| formula | space group | system | method | remark | result |
|---|---|---|---|---|---|
| Sc_Al–Sc_Al pair at the 180° (213̄0) domain wall in wurtzite AlN | - | an IDB* with a kink every 2½ cells, whose step moves those kinks, charge 0, defect at (0.333, 0.667, 0) and (-0.667, -0.333, 0) of the non-polar parent's cell, one defect per 82 Å² of wall | HSE06 on r2SCAN+rVV10 geometries | not checked against measurements | maximum cumulative energy rise as the domain wall passes the defect, easier direction 1.101 eV; E_a for domain-wall motion past the defect (overall, hard direction) 1.114 eV; domain-wall motion barrier without the defect, for the same wall area 1.011 eV |
| amorphous-phase InGaZnO₄ | - | Ga atom (bonded to 4 O; 3.54 Å from the defect) at an O vacancy (charge +2; the missing O was bonded to 1 Ga and 3 Zn; nearest metals Zn at 2.1 Å, Zn at 2.6 Å, Zn at 2.7 Å, Ga at 2.9 Å and In at 3.5 Å) | LAK on r2SCAN geometries | such values missed their lab check; a learned potential made the glass | NQCC C_Q for Ga-71 18.4 MHz |
| a-InZnO (In:Zn = 2:1) | - | In atom (neighbours O at 2.07, 2.07, 2.20, 2.23, 2.35 and 2.38 Å; nearest metal Zn at 3.21 Å; 2.74 Å from the defect) at interstitial H (charge +1; as a hydroxyl; nearest metals In at 2.6 Å, Zn at 2.6 Å, In at 2.7 Å, In at 3.1 Å and In at 3.2 Å) | LAK on r2SCAN geometries | such values missed their lab check, which had only other elements; a learned potential made the glass; includes a lasting rearrangement of the glass | ¹¹⁵In quadrupolar coupling constant C_Q -316 MHz; η_Q 0.61 |
| cubic strontium titanium oxide | - | Ti-site Zr (Zr_Ti), with the pure elements as reservoirs | rev-vdW-DF2 with HSE06 band edges | not checked against measurements | formation energy with the Fermi level at midgap -0.21 eV; ground-state defect charge for E_F − E_V = E_g/2 0.00 e |
| bare TiN(100) slab | - | reaction [C2H5O]* + MoOCl4 → Cl* + [C2H5O]MoOCl3 at a full inhibitor layer of ethanol (bound by EtOH → C2H5O* + ½ H2; 6.7 per nm²), less one molecule per cell,, 1.78 nm² cell | rev-vdW-DF2//r2SCAN+rVV10 | not checked against measurements | overall energy change of reaction from isolated reactants to isolated products -0.20 eV |
| the reaction HCN* → CH* + N* on Co(0001) | - | - | rev-vdW-DF2 | not checked against measurements | ΔE_r (each adsorbed species calculated separately) -0.03 eV |
| gas-phase oxidative addition Mo(CH2CHCH2)Cp(CO) + H2 → MoH2(CH2CHCH2)Cp(CO) | - | - | transition-state theory with Eckart tunneling on ωB97M-V//ωB97X-D3(BJ) | this method missed its lab check on rates; in ωB97M-V at 300 °C it's limited by collisions, so only an upper bound; overstated, as the saddle lies below the reactants; may be far slower at low pressure | log10 of the high-pressure-limit rate constant (cm³ molecule⁻¹ s⁻¹) at 100 °C -8.8; log10 of the high-pressure-limit rate constant (cm³ molecule⁻¹ s⁻¹) at 200 °C -8.8; log10 of the high-pressure-limit rate constant (cm³ molecule⁻¹ s⁻¹) at 300 °C -8.7; log10 of the high-pressure-limit rate constant (cm³ molecule⁻¹ s⁻¹) at 400 °C -8.7 |
| calcium-doped Hf₀.₅Zr₀.₅O₂ in the polar Pca2_1 phase, Ca on 3.12% of cation sites with compensating V_O on 1.56% of O sites | - | (001) film at 0% biaxial strain, one quasi-random Zr16Hf15CaO63 cell | r2SCAN+rVV10 | not checked against measurements | ε_r^S (static, mean) 23.0; ε_zz^S (static, z along the film normal) 24.7; ⟨ε_∞⟩ 4.83; clamped static relative permittivity along a (long axis) 20.0; clamped static relative permittivity along b 24.2; static k value along the polar c axis at fixed strain 24.7 |
| Cu₂O(100) with a bridging OH density of 5.6 nm⁻², as a model of the native oxide on Cu | - | reaction AlMe3 → AlMe2* + Me* (AlMe3 = trimethylaluminium), 1.43 nm² cell, gas at 10 Pa | transition-state theory on rev-vdW-DF2//r2SCAN+rVV10 | this method missed its lab check on sticking probabilities; the saddle covers only part of the step; with estimated vibrations | log10 of the forward rate constant from the adsorbed state (s⁻¹) at 250 °C 2.8 |
| B-tantalum(V) oxide | C2/c | Ta-site Sb (Sb_Ta) | DD-RSH-CAM | the carriers may be the host's own; a charge may not be stable | highest thermodynamically stable charge state 2 e |
| one Au atom on free-standing monolayer 1H-MoSe2 with two Se vacancies, one in each face and as close as they can be | - | - | r2SCAN+rVV10 | not checked against measurements | permeation barrier across the sheet, referenced to the landing site 2.25 eV |
| amorphous Al₂O₃ with 7.2 OH/nm² | - | reaction O-H* + MoO2Cl2 → O-MoO2Cl* + HCl at a full inhibitor layer of bis(dimethylamino)dimethylsilane (bound by SiMe2(NMe2)2 + H* → SiC4H12N* + C2H7N; 1.8 per nm²), 1.11 nm² cell, gas at 10 Pa | transition-state theory on HSE06-D3(BJ)//r2SCAN+rVV10 | not checked against measurements; one patch of a glass that a learned potential made; the slab has a lower form; with estimated vibrations | Arrhenius activation energy for reaction from the adsorbed state (400 °C) 1.16 eV; log10 of the forward rate constant from the adsorbed state (s⁻¹) at 400 °C 4.6; log10 of the back-reaction rate constant in s⁻¹ at 400 °C 8.3; log10 of the fraction of impinging molecules that react at 400 °C -1.0 |
| GaN (wurtzite), B content 4.17% of cation sites | - | (0001) film at +2% biaxial strain, one quasi-random Ga46B2N48 cell, single domain | r2SCAN+rVV10 | not checked against measurements | piezoelectric tensor component e33 0.99 C m⁻²; piezoelectric tensor component e31 -0.23 C m⁻²; piezoelectric tensor component e15 -0.16 C m⁻²; piezoelectric modulus e31,f of a laterally clamped film -0.47 C m⁻² |
| otherwise clean silicon (001)-(2×1) surface | - | reaction PH2* → PH* + H* (decomposition of an adsorbed fragment; the group's H moves to a surface Si atom that is two bonds from its site, and its P atom bonds to a surface Si atom that is two bonds from its site) at the two atoms of one dimer (Ge-PH2 and Ge-H), 2.36 nm² cell | rev-vdW-DF2//r2SCAN+rVV10 | not checked against measurements; a bare dimer is flat rather than buckled in some state | E_rxn -0.19 eV; reaction energy into the product at the optimal site identified -0.61 eV |
| α-arsenic(III) selenide | - | Se-site B (B_Se), on the 4e site with 2 As neighbours at a mean 2.41 Å | HSE06 hybrid DFT | - | d_min(B–Se), q = +1 2.02 angstrom; magnitude of the B displacement from its lattice site for defect charge +1 1.85 angstrom; d_min(B–Se), q = -1 2.01 angstrom; magnitude of the B displacement from its lattice site for defect charge -1 2.02 angstrom |
| MoSi₂(101̄1) surface reaction SiCl₃F* → SiCl₃* + F* (hexagonal crystal structure, Si-terminated slab) | - | - | harmonic transition-state theory on RPBE//rev-vdW-DF2 | the reactant is unbound in this method, so this means little | base-10 logarithm of the forward reaction rate constant in s⁻¹ at 200 °C -0.5; base-10 logarithm of the forward reaction rate constant in s⁻¹ at 300 °C 1.8; base-10 logarithm of the forward reaction rate constant in s⁻¹ at 400 °C 3.3 |